First-principles data

[HSE06 on r2SCAN+rVV10 geometries] Pbcn-phase HfO2 with Al and Ta substituting 6.25% and 6.25% of the cations, respectively, in-plane lattice fixed to the polar phase's (001) plane at 0% biaxial strain, most stable orientation of this phase, one Hf28Al2Ta2O64 special quasirandom structure (remark: not checked against measurements): computed band gap (counting any defect levels) = 5.62 eV
[DD-PBE0 on r2SCAN+rVV10 geometries] rutile TiO2 with 1 La for Ti and 1 V for Ti in 16 formula units, lowest arrangement found, stress-free, space group P1 (remark: not checked against measurements; the rutile cell is partly reconstructed; the rutile cell can't hold a distortion that may lower it): computed band gap = 3.01 eV
[PBEsol] antipolar orthorhombic (Pbca) ZrO2 with Sc on 3.12% of the cation sites and Cl on 1.56% of the anion sites, stress-free, one quasi-random Zr31ScO63Cl cell (remark: not checked against measurements): computed band gap (counting any defect levels) = 3.76 eV
[HSE06 on r2SCAN+rVV10 geometries] ZrS2-supported SnSSe layer (Se-Sn-S bottom to top) in AbC BcA registry, stacking listed bottom to top, anions in uppercase, layers strained to a common in-plane lattice constant (remark: not checked against measurements): computed band gap = 1.36 eV